Compound & System & Method & Hirshfeld charge on the Al atom [e] \\
\hline
gaseous AlMe2(AsH3)⁻ & singlet, in loosely held pieces, anion of: (arsine)dimethylaluminium & ωB97X-D3(BJ) & -0.07 \\